With DFT-HSE06, we obtain for Rh3Cu3S8 (R-3m) a formation energy from the elements of -0.4 eV/atom.

Calculations on In2Al6AsSb7 (P3m1) with N12-SX yield a calculated widest gap in the density of states around EF of 0.625 eV and a calculated HOMO-LUMO energy gap ΔEHL of 0.625 eV.

Calculations on the CoPt2Ni (1 0 0) surface (I4/mmm) (7.5 Å thin film) with DFT-HSE06 yield a calculated band gap Eg of 0.0 eV.

Calculations on the PbSnTe2 (11-20) surface (R3m) (8.8 Å thin film) with vdW-DF2 yield a calculated band gap Eg of 0.8 eV.

With DFT-r2SCAN, we obtain for the (10-11) surface of Ti2PdCu2Zn2 (R-3m) (10.8 Å film) (remark: doubtful) a work function Φ of 3.7 eV.

With DFT-PBEsol, we obtain for the V_Y^{0} defect (next to 3 Mg, 12 Rh and 1 Y) in MgY3Rh8 (Cm) (36-site supercell) a density of states within about 0.4 eV of the Fermi energy of 0.848 states/eV per atom.

With DFT (LDA), we obtain for the In_Y^{0} defect (next to 2 In, 3 Te and 10 Y) in Y10In3Te3 (P-62m) (32-site supercell) a density of states within about 0.4 eV of the Fermi energy of 0.792 states/eV per atom.

Calculations on Zn substituting for Al in V2Ir3Al (P4/mmm) (1 in 4) with DFT-r2SCAN yield an a of 2.801 angstrom, a cell parameter along the c axis of 10.40 angstrom, a mean dopant–neighbour distance over the 12 closest atoms of 2.676 angstrom and a ΔV/V (per-atom volumes) of 0.071 %.

Calculations on the BaCu2Al (0 1 0) surface (Pmmn) (6.9 Å thin film) with TM yield a work function Φ of 3.5 eV.

With DFT-PBEsol, we obtain for the (100) surface of CaIrSn3 (I4mm) (7.1 Å film) (remark: doubtful: the cells may differ in a second way, such as a distortion that only some of them made, so their differences needn't come from the stated change) a work function Φ of 4.1 eV.

With mTASK, we obtain for Al2Ga4NP3As2 (Pm) a calculated band gap Eg of 0.3 eV.

Calculations on the V_O^{0} defect (next to 3 Ti) in TiNbO4 (Pmma) (24-site supercell) with optB88-vdW yield a density of states within about 0.4 eV of the Fermi energy of 0.511 states/eV per atom, a spin polarization near the Fermi level of 20.44 %, a M_tot per cell of 2.55 Bohr magnetons and a max. atomic spin moment ms of 0.364 Bohr magnetons.